Calculated properties

## rhombohedral Cd4ZnS5 (#160)
r²SCAN results
magnetic moment: 0.00 μ_B/atom